First-principles data

r2SCAN on r2SCAN+rVV10 geometries run on 2H-WS2 (P63/mmc) with Fe on 4.17% of the W sites (7.7×10²⁰ cm⁻³), bulk layered crystal, periodic array of neutral dopants, at the undoped r2SCAN+rVV10 lattice, site symmetry -6m2, no spin-orbit coupling (remark: not checked against measurements; another form is close in energy, and other methods may prefer it) finished: E_C at 0.25 of K→H minus E_CBM (undoped host) = 0.169 eV
r2SCAN on r2SCAN+rVV10 geometries run on 2H-MoSe₂ (space group P63/mmc) with I replacing 2.08% of the Se atoms (6.7×10²⁰ cm⁻³), bulk layered material, ordered neutral dopants, lattice constants fixed at pristine r2SCAN+rVV10 values, SOC neglected (remark: not checked against measurements) finished: E_C at 0.25 of K→H minus E_CBM (undoped host) = 0.179 eV, change on doping in the energy of the conduction valley at 0.25 of the way from K to H relative to the band edge = 0.089 eV, energy depth of the K valence valley under the valence band edge, undoped host = 0.323 eV, doping-induced change in the depth of the K valence valley below the VBM = -0.013 eV
HSE06 on r2SCAN+rVV10 geometries run on hexagonal WS₂ (2H, P63/mmc) with 6.25% Se occupancy of the S site (2.3×10²¹ Se atoms/cm³), bulk layered material, ordered neutral dopants, lattice constants fixed at pristine r2SCAN+rVV10 values, SOC neglected (remark: not checked against measurements) finished: E_C at 0.25 of K→H minus E_CBM (undoped host) = 0.125 eV, change on doping in the energy of the conduction valley at 0.25 of the way from K to H relative to the band edge = 0.073 eV
TASK on r2SCAN+rVV10 geometries run on 2H-MoSe₂ (space group P63/mmc) with S replacing 2.08% of the Se atoms (6.7×10²⁰ cm⁻³), bulk layered material, ordered neutral dopants, lattice constants fixed at pristine r2SCAN+rVV10 values, SOC neglected (remark: not checked against measurements) finished: E_C at 0.25 of K→H minus E_CBM (undoped host) = 0.032 eV, change on doping in the energy of the conduction valley at 0.25 of the way from K to H relative to the band edge = -0.020 eV, energy depth of the K valence valley under the valence band edge, undoped host = 0.330 eV, doping-induced change in the depth of the K valence valley below the VBM = 0.013 eV